| Compound | Symmetry | Functional | ΔE_g (smallest vertical gap minus band gap, HSE06 with SOC) [eV] | SOC-induced band gap narrowing (HSE06) [eV] |
|---|---|---|---|---|
| Li2MgZnP2 | I-42d | HSE06 with spin-orbit coupling | 0.00 | 0.02 |
| W3SeS5 | Cc | HSE06 with spin-orbit coupling | 0.16 | 0.07 |
| Cu2MgGeO4 | P2/c | HSE06 with spin-orbit coupling | 0.18 | 0.01 |
| BaAg2SiSe4 | Ama2 | HSE06 with spin-orbit coupling | 0.29 | 0.01 |
| Li2TaNbO4 | Pmma | HSE06 with spin-orbit coupling | 0.00 | 0.12 |
| CuAu2TaTe4 | I222 | HSE06 with spin-orbit coupling | 0.04 | 0.05 |
| orthorhombic copper zinc silicon selenide | - | HSE06 with spin-orbit coupling | 0.00 | 0.04 |
| NaBiTe2 | R-3m | HSE06 with spin-orbit coupling | 0.09 | 0.85 |
| Mg3N6Te2 | R-3 | HSE06 with spin-orbit coupling | 0.22 | 0.00 |
| BaInI2F | P4/nmm | HSE06 with spin-orbit coupling | 0.00 | 0.10 |
| stannite Cu2CdSiTe4 | I-42m | HSE06 with spin-orbit coupling | 0.00 | 0.23 |
| Li7BiS2 | Pnma | HSE06 with spin-orbit coupling | 0.18 | 0.42 |
| Be4TeSe3 | R3m | HSE06 with spin-orbit coupling | 1.29 | 0.30 |
| Ti6Ga2O | Fm-3m | HSE06 with spin-orbit coupling | 0.06 | 0.00 |
| alpha-germanium selenide | Pnma | HSE06 with spin-orbit coupling | 0.00 | 0.03 |
| K3Na2In4I9 | Immm | HSE06 with spin-orbit coupling | 0.00 | 0.06 |